| Crystal | Space group | Case | Theory | Remark | Calculated VBM–CBM gap [eV] | expt. |
|---|---|---|---|---|---|---|
| AgIn<sub>6</sub>Bi | P4/mmm, No. 123 | - | DFT (r2SCAN) | - | 0.00 | - |
| SrCuPtGe<sub>2</sub> | I-4m2, No. 119 | - | DFT-PBEsol | - | 0.00 | - |
| WSi | P4/nmm, No. 129 | - | MS2 | - | 0.00 | - |
| In<sub>5</sub>P<sub>2</sub>AsSb<sub>2</sub> (100) | Imm2, No. 44 | film 6.5 angstroms in thickness | hybrid DFT (HSE06) | - | 0.99 | - |
| TiCuGeSi (100) | P4/nmm, No. 129 | film 3.6 angstroms in thickness | hybrid DFT (HSE06) | - | 0.00 | - |
| In<sub>2</sub>GaSb<sub>3</sub> (110) | C2/m, No. 12 | film 8.6 angstroms in thickness | hybrid DFT (HSE06) | - | 0.00 | - |
| In<sub>5</sub>N<sub>2</sub>AsSb<sub>2</sub> (010) | Cm, No. 8 | film 6.0 angstroms in thickness | DFT-PBEsol | - | 0.49 | - |
| Cd<sub>5</sub>SSe<sub>4</sub> | C2/m, No. 12 | - | hybrid DFT (HSE06) | - | 0.42 | - |
| SrAl<sub>2</sub>Ge<sub>2</sub>O<sub>8</sub> | P-3, No. 147 | - | HLE17 | - | 4.89 | - |
| RhNi4 | I4/mmm | (110) surface, 3.6 Å film | HSE12s | - | 0.00 | - |
| In<sub>5</sub>N<sub>2</sub>P<sub>3</sub> (010) | Cm, No. 8 | film 3.9 angstroms in thickness | hybrid DFT (HSE06) | - | 2.46 | - |
| MgZn2N2 | P-3m1 | (10-11) surface, 7.7 Å film | HSEsol | - | 1.45 | - |
| Pd<sub>2</sub>Au<sub>5</sub>Ag<sub>2</sub> (001) | C2/m, No. 12 | film 8.1 angstroms in thickness | hybrid DFT (HSE06) | - | 0.00 | - |
| TlIn<sub>2</sub>WO<sub>3</sub>F<sub>3</sub> | R3, No. 146 | - | r2SCANh | - | 2.90 | - |
| Y<sub>4</sub>Co<sub>4</sub>Ga (010) | C2/m, No. 12 | film 4.0 angstroms in thickness | HISS | - | 0.00 | - |
| La<sub>4</sub>GaSb (100) | C2/c, No. 15 | film 12.3 angstroms in thickness | hybrid DFT (HSE06) | - | 0.00 | - |
| InAlAsSb (11-20) | P3m1, No. 156 | film 6.5 angstroms in thickness | HISS+SOC | - | 1.35 | - |
| MgCd3STe3 | P3m1 | (11-20) surface, 8.9 Å film | N12-SX | - | 2.61 | - |
| TlAsTe<sub>2</sub> (11-20) | R3m, No. 160 | film 8.3 angstroms in thickness | hybrid DFT (HSE06) | - | 1.41 | bulk TlAsTe2 (amorphous): optical gap = 0.62 eV (300 K) |
| RbAuO<sub>2</sub> | P2<sub>1</sub>/m, No. 11 | - | DFT (r2SCAN) | doubtful: two programs disagree under PBEsol | 1.87 | - |
| NiAlNO (101) | P4/nmm, No. 129 | film 6.3 angstroms in thickness | DFT (LDA) | doubtful: so small a gap may close between the k-points | 0.10 | - |
| CoNi<sub>3</sub>Al<sub>3</sub> | Imm2, No. 44 | - | hybrid DFT (HSE06) | - | 0.00 | - |
| Cd<sub>4</sub>ZnS<sub>5</sub> | - | (010)-oriented slab, film thickness ~10 Å, {110}-oriented with respect to the parent cubic axes, Te in place of the outermost S | DFT-PBEsol | - | 0.82 | - |
| MnRhP | Pnma | (010) surface, 5.4 Å film | hybrid DFT (HSE06) | - | 0.00 | - |
| Y<sub>2</sub>GaTe | Cmcm, No. 63 | - | DFT (r2SCAN) | - | 0.00 | - |
| Mo<sub>3</sub>AsP<sub>2</sub> | R32, No. 155 | - | MS0 | - | 0.00 | - |
| LiB<sub>6</sub>C | Amm2, No. 38 | - | DFT-PBEsol | - | 1.31 | - |
| LaPdAuGe2 | P4/nmm | (100) surface, 8.8 Å film | HSE12 | - | 0.00 | - |
| Ca2Ag | I4/mmm | (100) surface, 5.5 Å film | HISS | - | 0.00 | - |
| Y<sub>2</sub>Pt<sub>2</sub>Sn (100) | P4/mbm, No. 127 | film 11.4 angstroms in thickness | hybrid DFT (HSE06) | - | 0.00 | - |
| AuNbS3 | P21/m | sheet, 2 layers | HSE06+D3 | - | 0.70 | - |
| low-cristobalite BeF<sub>2</sub> (001) | - | film 9.9 angstroms in thickness | v2-sregTM | - | 6.77 | - |